Rh(C2H4)(CO)2 on the Al/Rh-terminated (110) surface of RhAl by optB88-vdW//rev-vdW-DF2 (remark: the same calculation in rev-vdW-DF2 missed its lab check) -> reaction energy to form it from solid rhodium and gaseous CH4, H2O and H2 3.42 eV
WBr adsorbed on Si-terminated tetragonal WSi2(112) by optB88-vdW//rev-vdW-DF2 (remark: the same calculation in rev-vdW-DF2 missed its lab check) -> E_f [reference phases: W(s), HBr(g), H2(g)] -1.21 eV
N_O defect in a-In-Zn-O (In/Zn = 1/2), on a threefold O site with Zn neighbors at 1.86, 1.90 and 1.90 Å in the pristine host, Fermi energy at the conduction band edge, with respect to ½N2 and ½O2 by HSE06 (relaxed in HSE06) (remark: a learned potential made the glass; not checked against measurements, and a related check on crystals missed; one site in one model) -> energy of formation for charge state +1 5.01 eV, energy of formation for charge state 0 4.51 eV, energy of formation for charge state -1 4.15 eV
cyclo[CCCHCHCH] adsorbed on Si-terminated ZrSi2(021) (axes c < a < b) by optB88-vdW//rev-vdW-DF2 (remark: the same calculation in rev-vdW-DF2 missed its lab check) -> formation energy with CH4(g) and H2(g) as reference states 5.27 eV